rhombohedral thulium rhenium oxide (Tm6ReO12) [R-3] / HSE06 (remark: 4f moments left out) / largest sphere-integrated Re moment magnitude 0.47 Bohr magnetons
cubic CuSbTe [P2_13] / r²SCAN / CIE 1976 lightness 82 / redness (a*) -2 / CIE 1976 b* coordinate -4 / C* 4
monoclinic Ti-Pd-Zn compound TiPd6Zn5 [P2/m] / r²SCAN / real part of the dielectric function at 633 nm -3.8 / ε2 at 633 nm 26
orthorhombic Cu-Zn-Al compound CuZnAl [Imm2] / r²SCAN / E_form -0.08 eV per atom
orthorhombic rubidium lithium manganese bromide (Rb2LiMnBr5) [Cmc2_1] / r2SCAN+U+rVV10 / effective hole mass parallel to a 3.0 mₑ / hole effective mass along the b axis 9.3 mₑ
orthorhombic yttrium osmium boride (YOsB2) [Pnma] / r²SCAN (remark: metallic, and in good metals electrons carry most of the heat) / Pugh's ductility index (B/G) 1.57 / compressional wave velocity 6.29 km s⁻¹ / transverse acoustic velocity 3.69 km s⁻¹ / average speed of sound 4.09 km s⁻¹ / Debye temperature TD 525 K / lower limit of lattice thermal conductivity 1.4 W m⁻¹ K⁻¹
monoclinic lithium neptunium sulfide (Li3NpS4) [P2/c] / r²SCAN / mean Bader atomic volume of lithium 3.8 Å³ / mean Bader atomic volume of neptunium 17.7 Å³ / mean Bader atomic volume of sulfur 30.5 Å³
VAu5 [Cmmm] / r²SCAN / average volume per atom 17.2 Å³ per atom
monoclinic Rb2Cd2SeS2 [C2/m] / r2SCAN+rVV10 / E_form -1.03 eV per atom
tetragonal Mg-Pt-Cu compound Mg4PtCu [I422] / r²SCAN / reflectivity at 450 nm 73 % / reflectivity at 550 nm 79 % / reflectivity at 633 nm 78 % / reflectivity at 650 nm 78 %
orthorhombic rhodium platinum antimonide (RhPt14Sb) [Cmmm] / r²SCAN / E_form -0.05 eV per atom
rhombohedral CdNi2TeO6 [R3] / r2SCAN+U / average volume per atom 11.3 Å³ per atom
tetragonal zirconium zinc antimonide (Zr4ZnSb) [P4/mcc], 121Sb Mössbauer spectrum / r²SCAN / Sb isomer shift relative to InSb 1.47 mm/s / quadrupolar coupling constant at the Sb nucleus -11.81 mm/s / Vzz at the Sb nucleus 26.9 ×10²¹ V/m² / Sb quadrupolar asymmetry parameter ηQ 0.00
rhombohedral potassium lead tin chloride (K2PbSnCl6) [R3] / HSE06 / theoretical direct gap Eg^dir 3.78 eV / theoretical band gap in the presence of spin-orbit coupling 3.01 eV / theoretical Eg^dir (with SOC) 3.04 eV
monoclinic strontium chromium bromide (Sr2CrBr6) [P2_1/c] / r2SCAN+U+rVV10 / magnetic polarization J 0.18 T
tetragonal cesium cadmium fluoride (Cs2CdF5) [P4/mmm] / HSE06 / theoretical band-gap energy 0.76 eV
rhombohedral Zr-Co-Ni compound Zr2Co3Ni [R-3m] / r²SCAN / bulk modulus B 159 GPa
tetragonal lanthanum magnesium rhodium arsenide (La2MgRh3As4) [P-4m2] / r²SCAN / average volume per atom 19.4 Å³ per atom
monoclinic strontium gallium silicide (Sr2GaSi) [P2_1/m] / r²SCAN / wavelength of the reflectance dip 520 nm / reflectivity at the dip wavelength 39 %
tetragonal Sc-Ti compound Sc8Ti [I4/mmm] / r²SCAN / average Ti Bader charge -2.30 e
trigonal La-Sc-Pd-Ga compound LaScPd2Ga2 [P-3m1] / r²SCAN (remark: metallic, and in good metals electrons carry most of the heat) / electronic thermal conductivity LσT at 300 K (Wiedemann–Franz) 14 W m⁻¹ K⁻¹ / Pugh's ductility index (B/G) 5.24 / compressional wave velocity 3.98 km s⁻¹ / transverse acoustic velocity 1.55 km s⁻¹ / average speed of sound 1.76 km s⁻¹ / Debye temperature TD 193 K / lower limit of lattice thermal conductivity 0.53 W m⁻¹ K⁻¹
SrMn2O4 [Pmmn] / r2SCAN+U shifted to the HSE06 gap / index of refraction for a-polarized light (589 nm) 2.17 / refractive index nb at 589 nm 1.98 / n (E ∥ c, λ = 589 nm) 1.91
Ta3Co5 [Cmcm] / r²SCAN / mean Bader atomic volume of tantalum 13.5 Å³ / mean Bader atomic volume of cobalt 13.2 Å³
orthorhombic francium beryllium telluride (Fr2BeTe2) [Ibam] / r2SCAN+rVV10 / E_above_hull 0.0 meV per atom / ρ 5.80 g/cm^3 / formation energy per atom including spin-orbit coupling -0.942 eV per atom